[transition-state theory on rev-vdW-DF2//r²SCAN+rVV10] a-SiO2 (4.1 OH/nm²), reaction OH* + APTES → C9H22NO3Si* + H2O (APTES = (3-aminopropyl)triethoxysilane), 10 Pa gas pressure, 1.45 nm² cell (remark: this method missed its lab check on sticking probabilities; a lower path may exist; one patch of a glass that a learned potential made; the slab has a lower form; with estimated vibrations): log10 of the net turnover frequency in s⁻¹ at 150 °C, neglecting competing reactions = -6.7, log10 of the net turnover frequency in s⁻¹ at 250 °C, neglecting competing reactions = -5.2, log10 of the net turnover frequency in s⁻¹ at 350 °C, neglecting competing reactions = -5.2, log10 of the net turnover frequency in s⁻¹ at 450 °C, neglecting competing reactions = -5.1